Simulation summary

Al₄ZrBaGe₄ [P2/m], under biaxial strain of -1% in the (001) plane | GGA-PBE | longest center-to-vertex distance in the Ba coordination polyhedron 3.687 Å | strain along the (001) plane normal 1.241 %
Ba₂OI₂ [Cmmm], -2% [010] uniaxial strain | GGA-PBE | longest center-to-vertex distance in the Ba coordination polyhedron 2.621 Å | average strain perpendicular to the loading direction 0.550 %
Ba2ZrTiO6 [Pmm2], at 6 GPa | GGA-PBEsol | longest center-to-vertex distance in the Ba coordination polyhedron 2.941 Å | relative change in volume ΔV/V_0 -3.611 %
Ga₈SrBa [C2/m], +2% [100] uniaxial strain | GGA-PBE | longest center-to-vertex distance in the Ba coordination polyhedron 3.651 Å | average strain perpendicular to the loading direction -0.712 %
Ru₂SrBaO₆ [Imm2], under biaxial strain of -0.5% in the (001) plane | GGA-PBE | longest center-to-vertex distance in the Ba coordination polyhedron 3.076 Å | strain along the (001) plane normal 0.422 %
BaSrTi2O6 [Pmm2], at 6 GPa | GGA-PBEsol | longest center-to-vertex distance in the Ba coordination polyhedron 2.808 Å | relative change in volume ΔV/V_0 -3.459 %
BaSi [Cmcm], under biaxial strain of -3% in the (001) plane | GGA-PBEsol | longest center-to-vertex distance in the Ba coordination polyhedron 4.146 Å | strain along the (001) plane normal 1.402 %
BaSb₂ [P2₁/m], -3% [010] uniaxial strain | GGA-PBE | longest center-to-vertex distance in the Ba coordination polyhedron 4.625 Å | average strain perpendicular to the loading direction 1.129 %
Sn₂PbBaO₆ [Pmm2], under biaxial strain of +2% in the (100) plane | GGA-PBE | longest center-to-vertex distance in the Ba coordination polyhedron 3.175 Å | strain along the (100) plane normal -1.197 %
Ni₂BaGeAs [C2/m], -2% [010] uniaxial strain | GGA-PBEsol | longest center-to-vertex distance in the Ba coordination polyhedron 4.001 Å | average strain perpendicular to the loading direction 0.779 %
brownmillerite In₂Ba₂O₅, +1.5% [001] uniaxial strain | GGA-PBE | longest center-to-vertex distance in the Ba coordination polyhedron 2.912 Å | average strain perpendicular to the loading direction -0.405 %
Ti₂ZrBa₃O₉ [Pmm2], pressure: 6 GPa | r²SCAN | longest center-to-vertex distance in the Ba coordination polyhedron 2.948 Å | relative change in volume ΔV/V_0 -3.741 %
TiBaO₃ [Amm2], +2% [010] uniaxial strain | GGA-PBE | longest center-to-vertex distance in the Ba coordination polyhedron 3.123 Å | average strain perpendicular to the loading direction -0.121 %
BaCaTi2O6 [Amm2] | GGA-PBE | longest center-to-vertex distance in the Ba coordination polyhedron 2.945 Å
Hf₂CaBaO₆ [Pmm2] | GGA-PBEsol | longest center-to-vertex distance in the Ba coordination polyhedron 3.025 Å
Ti₃SrBa₂O₉ [Cmmm] | r²SCAN | longest center-to-vertex distance in the Ba coordination polyhedron 2.857 Å
CsBaSb4 [Pm], -0.5% biaxial strain in the (100) plane | GGA-PBE | longest center-to-vertex distance in the Ba coordination polyhedron 4.295 Å | strain along the (100) plane normal 0.391 %
InYBa₂Se₅ [Cmc2₁], under biaxial strain of -1% in the (001) plane | r²SCAN | longest center-to-vertex distance in the Ba coordination polyhedron 3.956 Å | strain along the (001) plane normal 0.995 %
BaSrF2Cl2 [Imma], +0.5% uniaxial strain along [010] | GGA-PBE | longest center-to-vertex distance in the Ba coordination polyhedron 2.679 Å | average strain perpendicular to the loading direction -0.159 %
PbAu₂BaO₄ [C2/m], under biaxial strain of -1.5% in the (001) plane | GGA-PBE | longest center-to-vertex distance in the Ba coordination polyhedron 2.771 Å | strain along the (001) plane normal 1.530 %
BaCl₂ [Pnma] | GGA-PBEsol | longest center-to-vertex distance in the Ba coordination polyhedron 3.521 Å
SnTi₂Ba₃O₉ [Cmmm], -1.2% [100] uniaxial strain | r²SCAN | longest center-to-vertex distance in the Ba coordination polyhedron 2.906 Å | average strain perpendicular to the loading direction 0.283 %
BaPO3 [P21/c], +3% uniaxial strain along [100] | GGA-PBEsol | longest center-to-vertex distance in the Ba coordination polyhedron 2.972 Å | average strain perpendicular to the loading direction -0.978 %
Ti₂HfBa₃O₉ [Pmm2], under biaxial strain of -2.4% in the (100) plane | GGA-PBE | longest center-to-vertex distance in the Ba coordination polyhedron 3.004 Å | strain along the (100) plane normal 1.526 %